Formula	System	Method	Remark	Result
freestanding (110)-oriented tetragonal HfO$_{2}$ (P42/nmc) thin film with a thickness of 6 cation layers	indexed with a = 3.6 Å, b = 3.6 Å, c = 5.2 Å, coverage of 1 HCl per 26 Å² on each surface	HSE06 on r²SCAN+rVV10 geometries	not checked against measurements; the film left that phase as it relaxed, and what it became depends on the search; the bare film was held to its symmetry	ΔE$_{ads}$ per HCl vs. the bare slab (exothermic if negative) -3.037 eV
slab model of the orthorhombic Pca21 Hf$_{0.5}$Zr$_{0.5}$O$_{2}$ (111) surface (free-standing, 5 cation layers)	polar axis along c, alternating Hf and Zr planes, 2 H$_{2}$O adsorbed per 45 Å² surface cell on each side	PBEsol on r²SCAN+rVV10 geometries	the same calculation in r2SCAN+rVV10 missed its lab check; includes the effect of the field from its faces' net charge	ΔE$_{ads}$ per H$_{2}$O vs. the bare slab (exothermic if negative) -1.390 eV
slab model of the orthorhombic Pca21 ZrO$_{2}$ (011) surface (free-standing, 8 cation layers)	polar c axis, 3 O replaced with F (2 F per O) on each face of a 38 Å² surface cell	r²SCAN+rVV10	not checked against measurements; includes the effect of the field from its faces' net charge; rough, as the bare film leaves this phase	ΔE per O → 2 F exchange vs. the bare slab (HF in, H$_{2}$O out, negative if favorable) -1.751 eV